Computed values

Mg solute at the Σ7(0001) twist GB in hcp Ru (on Ru sites, solute coverage 0.75 atoms/nm²) was studied in r2SCAN meta-GGA, where its closest Mg-Ru approach equals 2.60 Å, its net Bader charge of the Mg solute atom equals 1.59 e and its segregation-induced normal expansion of the grain boundary, relative to the undecorated boundary equals 0.01 Å.